crystal & system & theory & remark & energy of the parent bulk crystal relative to the bulk monoclinic (P21/c) phase [meV per cation] \\
\hline
nonpolar o-phase (Pbcn) ZrO2 (001) film with 6 layers of metal ions and vacuum on both sides & indices based on a 5.0 × 5.6 × 5.2 Å unit cell, bare surfaces & one-shot HSE06 on r2SCAN+rVV10 orbitals and geometries & not checked against measurements & 108.6 \\
freestanding (100)-oriented tetragonal HfO2 (P42/nmc) thin film with a thickness of 8 cation layers & orientation given for a 3.6 × 3.6 × 5.2 Å bulk cell, each surface with 3 NH in place of 3 O per 37 Å² & HSE06 on r2SCAN+rVV10 geometries & not checked against measurements & 154.7 \\
a free-standing (010) film of 2 cation layers cut from polar orthorhombic (Pca21) Hf0.5Zr0.5O2 & polar axis c, Hf and Zr in alternate planes, bare & HSE06 on r2SCAN+rVV10 geometries & not checked against measurements & 66.5 \\